Computed values

AlGa2N3 (space group Cm), +1.5% axial strain in the [100] direction by DFT (PBEsol) → hole effective mass mh* harmonically averaged over directions 0.543 m₀, strain energy 2.133 meV per atom, uniaxial stress (+ tensile, − compressive) 4.220 GPa
LaRbS2 (space group R-3m), uniaxial strain ∥ [0001]: +1.6%, transverse dimensions constant by DFT (PBEsol) → hole effective mass mh* harmonically averaged over directions 0.760 m₀, strain energy 1.316 meV per atom, uniaxial stress (+ tensile, − compressive) 0.951 GPa
HgBe2SeTe2 (space group Imm2) by DFT (PBEsol) → hole effective mass mh* harmonically averaged over directions 0.219 m₀
ordered MoSe0.5Te1.5 (space group P3m1), +1.5% (0001) biaxial strain by DFT (PBE) → hole effective mass mh* harmonically averaged over directions 1.089 m₀
TaTiScO6 (space group P42nm) by RPBE → hole effective mass mh* harmonically averaged over directions 2.379 m₀
ReNaO4 (space group I41/a) by RPBE (remark: doubtful) → hole effective mass mh* harmonically averaged over directions 4.599 m₀
MoWS2Se2 (space group P-6m2), +1.5% biaxial strain in the (0001) plane by r²SCAN+rVV10 → hole effective mass mh* harmonically averaged over directions 0.657 m₀
ordered In0.5Ga0.25Al0.25N (space group Cm), uniaxial strain ∥ [100]: +1.5%, transverse dimensions constant by DFT (PBEsol) → hole effective mass mh* harmonically averaged over directions 0.197 m₀, strain energy 2.636 meV per atom, uniaxial stress (+ tensile, − compressive) 4.748 GPa
orthorhombic ZnSiN2 (space group Pna21), -2% axial strain in the [001] direction by DFT (PBEsol) → hole effective mass mh* harmonically averaged over directions 1.086 m₀, strain energy 5.281 meV per atom, uniaxial stress (+ tensile, − compressive) -7.785 GPa
NbNaSe2 (space group P63/mmc), +1.2% (0001) biaxial strain by DFT (LDA) → hole effective mass mh* harmonically averaged over directions 0.730 m₀
GeO (space group Pmn21) by rev-vdW-DF2 → hole effective mass mh* harmonically averaged over directions 0.517 m₀
Hf2BiLiO6 (space group I-42m), P = 4 GPa by DFT (PBEsol) (remark: doubtful) → hole effective mass mh* harmonically averaged over directions 1.201 m₀
ordered PbZr0.5Ti0.5O3 (space group P4/mmm) by DFT (PBEsol) → hole effective mass mh* harmonically averaged over directions 0.432 m₀
YInSi2O7 (space group C2) by DFT (PBEsol) → hole effective mass mh* harmonically averaged over directions 2.357 m₀
HgPb3Te4 (space group R3m) by DFT (PBE) (remark: doubtful: the gap is so narrow that the bands may be inverted) → hole effective mass mh* harmonically averaged over directions 0.458 m₀
Ti2SrPbO6 (space group P4/mmm), in the PbCaTi2O6 lattice by DFT (PBE) → hole effective mass mh* harmonically averaged over directions 0.494 m₀
ordered Sc0.5Al0.5N (space group R-3m), +2% axial strain in the [11-20] direction by AM05 → hole effective mass mh* harmonically averaged over directions 0.474 m₀, strain energy 4.685 meV per atom, uniaxial stress (+ tensile, − compressive) 7.630 GPa
Ti3SrBa2O9 (space group P4mm), -2.4% (001) biaxial strain by DFT (PBEsol) → hole effective mass mh* harmonically averaged over directions 1.305 m₀, strain energy 14.19 meV per atom, average in-plane stress (σxx + σyy)/2 (tensile > 0) -7.278 GPa
CsKH6SnO6 (space group R3), +1% (0001) biaxial strain by DFT (PBE) (remark: doubtful) → hole effective mass mh* harmonically averaged over directions 3.501 m₀
La2TaSbO8 (space group Cm), +2% biaxial strain in the (010) plane by DFT (r2SCAN) (remark: doubtful) → hole effective mass mh* harmonically averaged over directions 2.307 m₀
PbBi2SnO6 (space group R3) by DFT (LDA) → hole effective mass mh* harmonically averaged over directions 1.314 m₀
ordered Hf0.75Zr0.25O2 (space group P-4m2), +1.6% biaxial strain in (100), no Poisson relaxation by DFT (PBEsol) → hole effective mass mh* harmonically averaged over directions 1.190 m₀, strain energy 6.782 meV per atom, average in-plane stress (σxx + σyy)/2 (tensile > 0) 6.243 GPa
Ta2O5 (space group Cm) by WC → hole effective mass mh* harmonically averaged over directions 2.194 m₀
ordered GeS0.5Se0.25Te0.25 (space group Pm) by DFT (LDA) (remark: doubtful: the gap is so narrow that the bands may be inverted) → hole effective mass mh* harmonically averaged over directions 0.201 m₀